Within r2SCAN, V_O + 2 F near the a-SiO₂/a-InGaZnO₄ interface (1.6 Å into the a-SiO₂ from interface 1) (remark: one site in one model; not checked against measurements) is found to have an E_bind(2 F) referenced to free atoms, positive for binding, q = 0 for both initial and final states of 10.61 eV, a binding energy of 2 F relative to free atoms (positive = bound), with the Fermi level at the valence band maximum of amorphous InGaZnO₄ of 6.18 eV, a passivation energy gain relative to 2 free F atoms (positive = bound), for a midgap Fermi level in a-InGaZnO₄ of 7.69 eV and an E_bind(2 F) referenced to free atoms, positive for binding, at EF = EC of a-InGaZnO₄ of 9.20 eV. Zn_i in amorphous Al₂O₃ (charge state 0, ground-state site in each structural model, averaged over models) was studied in r2SCAN+rVV10 on r2SCAN geometries (remark: not checked against measurements; a learned potential made the glass), where its incorporation energy with respect to bulk Zn equals 1.74 eV and its solution energy relative to a free Zn atom equals 0.05 eV. An In atom (bonded to 7 O; to 6 O without the defect; 2.81 Å from the defect) at interstitial H (charge -1; as a hydroxyl; nearest metals Zn at 2.4 Å, In at 2.7 Å, In at 2.8 Å, Ga at 2.9 Å and In at 3.1 Å) in amorphous indium gallium zinc oxide with an atomic ratio of In:Ga:Zn = 2:2:1 was studied in r2SCAN (remark: such values missed their lab check, which had only other elements; a learned potential made the glass; metals trap two of the electrons, and in HSE06 such forms are almost never as stable as charge +1), where its ¹¹⁵In quadrupolar coupling constant C_Q equals 159 MHz and its asymmetry parameter η of the electric field gradient tensor equals 0.62. Within ωB97M-V/C-PCM//B3LYP-D4, the aqueous cleavage of the Si-O bond of Si(OH)3-OH by HF2⁻ (no further explicit waters, etchant at 1 mol/L, associative path) (remark: this method missed its lab check; with so few waters the separated reactants lie too high, so the etchant seems too reactive) is found to have a G(reactant complex) − G(separated reactants) at 25 °C of -6.8 kJ mol⁻¹, a ΔG‡(TS1) vs. separated reactants (Si–F formation, 25 °C) of 32.1 kJ mol⁻¹, a Gibbs energy of the addition intermediate at 25 °C measured from the isolated reactants of 12.7 kJ mol⁻¹, a ΔG‡ of the second TS (Si–O scission with H transfer, 25 °C) measured from the separated reactants of 25.0 kJ mol⁻¹ and a Gibbs free energy change from the separated reactants to the product complex at 25 °C of -23.7 kJ mol⁻¹. gallium-doped wurtzite Al₀.₇₅Sc₀.₂₅N (16.7% of cation sites) (fully relaxed, single Al₂₈Sc₁₂Ga₈N₄₈ SQS) was studied in r2SCAN+rVV10, where its a-axis length equals 3.228 Å and its c-axis length equals 5.052 Å. Within r2SCAN, S on Si's site next to Sn on Si's site in diamond cubic Si (Fd-3m) (net spin 1 μB at charge +1 and 0 μB at charge 0) (remark: such values missed their lab check) is found to have a relaxation energy in charge state +1, from the equilibrium geometry of charge state 0 of 0.01 eV, a Huang-Rhys parameter for charge state +1, from the relaxed geometry of charge state 0 of 0.43, a ħω_eff, charge state q = +1, along the +1/0 configuration coordinate of 33 meV, a relaxation energy in charge state 0, from the equilibrium geometry of charge state +1 of 0.01 eV, a Huang-Rhys parameter for charge state 0, from the relaxed geometry of charge state +1 of 0.42 and a ħω_eff, charge state q = 0, along the +1/0 configuration coordinate of 32 meV. Sb-doped 4H-SiC (P6₃mc, 0.781% of Si sites substituted, 3.8×10²⁰ cm⁻³) (periodic neutral impurity centers of 3m symmetry, hexagonal site with a first shell of 4 C, pristine r2SCAN lattice vectors, non-SOC calculation) was studied in r2SCAN (remark: the same calculation in HSE06 missed its lab check; another form is close in energy, and other methods may prefer it), where its theoretical ΔEg (undoped host, same electron density, jellium background) equals -0.003 eV, its conductivity effective mass of the undoped host with an equal electron concentration in jellium equals 0.407 mₑ and its unscreened plasma energy ħω_p of the undoped host at the same electron density in jellium equals 1.13 eV. Within scalar-relativistic r2SCAN, the O–Ar pair (neutral atoms, isolated) (lowest-lying state found, unrestricted orbitals) is found to have a ⟨S²⟩ at 0.8 Å of 0.00, a ⟨S²⟩ at 0.9 Å of 0.00, a ⟨S²⟩ at 1 Å of 0.00, a ⟨S²⟩ at 1.1 Å of 0.00, a ⟨S²⟩ at 1.2 Å of 0.00 and a ⟨S²⟩ at 1.3 Å of 0.00. gaseous ZnCl2(NHMe2) (name: dichloro(dimethylamine)zinc) was studied in binary-encounter-Bethe (BEB) theory on Hartree-Fock orbitals with an ωB97M-V threshold (remark: not checked against measurements), where its total electron-impact ionization cross section Q_ion(12 eV) equals 0.663 Å², its total electron-impact ionization cross section Q_ion(15 eV) equals 2.57 Å², its total electron-impact ionization cross section Q_ion(20 eV) equals 6.11 Å², its total electron-impact ionization cross section Q_ion(30 eV) equals 11.3 Å², its total electron-impact ionization cross section Q_ion(50 eV) equals 15.8 Å² and its total electron-impact ionization cross section Q_ion(70 eV) equals 16.8 Å². Within scalar-relativistic LDA, an isolated pair of neutral Zn and Tl atoms (lowest electronic state found, head-on collision, by centre-of-mass energy) (remark: not checked against measurements; lacks spin-orbit coupling, which matters here) is found to have a distance of closest approach at 1 eV of 2.068 Å, a distance of closest approach at 3 eV of 1.904 Å, a distance of closest approach at 10 eV of 1.666 Å, a distance of closest approach at 30 eV of 1.423 Å and a distance of closest approach at 100 eV of 1.153 Å. Within r2SCAN+rVV10//rev-vdW-DF2, the reaction of MoO₂Cl₂(g) with 3 SiH₄(g) to give MoSi₂(s), SiCl₂(g), 4 H₂(g) and 2 H₂O(g) (remark: this method missed its lab check, putting depositions too far uphill) is found to have a reaction energy without zero-point or thermal corrections of -1.44 eV, a free energy of reaction, ΔGr, at 200 °C and a partial pressure of 1 bar for each gas of -2.89 eV, a free energy of reaction, ΔGr, at 300 °C and a partial pressure of 1 bar for each gas of -3.22 eV and a free energy of reaction, ΔGr, at 400 °C and a partial pressure of 1 bar for each gas of -3.56 eV. As on Sb's site in AlSb (F-43m) (neutral, 1e20 defects/cm³) was studied in PBEsol (partly with r2SCAN force constants) + T-matrix and Boltzmann transport (remark: the same calculation in r2SCAN missed its lab check), where its avg. phonon-defect scattering rate (ΔIFC only, f = 0.5 THz) equals 0.0035 ns⁻¹, its avg. phonon-defect scattering rate (ΔIFC only, f = 1 THz) equals 0.10 ns⁻¹, its avg. phonon-defect scattering rate (ΔIFC only, f = 1.5 THz) equals 2.6 ns⁻¹, its avg. phonon-defect scattering rate (ΔIFC only, f = 2 THz) equals 18 ns⁻¹ and its avg. phonon-defect scattering rate (ΔIFC only, f = 3 THz) equals 15 ns⁻¹. Within r2SCAN, Ge at the Σ13 (431)[-111] STGB in bcc Mo (substitutional at the most open Mo site, one solute per 1.01 nm²) (remark: this method missed its lab check) is found to have a segregation energy relative to a substitutional site in bulk Mo (negative = favorable segregation) of -0.16 eV. Within r2SCAN, the H interstitial next to a Ge dopant on a Si site in beta-Si₃N₄ (P6₃/m) (charge -1, Cs symmetry, local vibrational mode: the 2nd highest of 2, a bend or wag of H across its bond to N) (remark: may lie within the host's longitudinal optical band) is found to have a harmonic wavenumber shift Δν for ¹⁵N-for-¹⁴N substitution at one nitrogen atom 1.01 Å from the defect's hydrogen of -15.0 cm-1. a free-standing (0001) film of 5 cation layers cut from layered hexagonal (P63/mmc) ZnO (orientation given in the axes of a 3.4 × 3.4 × 4.4 Å cell, both faces clean) was studied in r2SCAN on r2SCAN+rVV10 geometries (remark: not checked against measurements), where its surface energy γ (mean of both faces) equals 0.5 J/m², its total energy with respect to the bulk wurtzite structure (space group P63mc) equals 254.8 meV per cation, its energy of the crystal that it was cut from relative to the bulk wurtzite (P63mc) phase equals 118.4 meV per cation and its vacuum-level difference ΔE_vac between the two sides (absolute value) equals 0.00 eV. An O atom (bonded to 1 In and 2 Ga; 2.80 Å from the defect) at an O vacancy (charge 0; the missing O was bonded to 1 In and 2 Ga; nearest metals Ga at 1.5 Å, Ga at 1.5 Å, In at 2.3 Å, Ga at 2.7 Å and Ga at 3.5 Å) in amorphous indium gallium zinc oxide with an atomic ratio of In:Ga:Zn = 2:3:1 was studied in r2SCAN (remark: such values missed their lab check; a learned potential made the glass), where its C_Q (e²qQ/h) of ¹⁷O equals 4.74 MHz and its asymmetry parameter η of the electric field gradient tensor equals 0.81.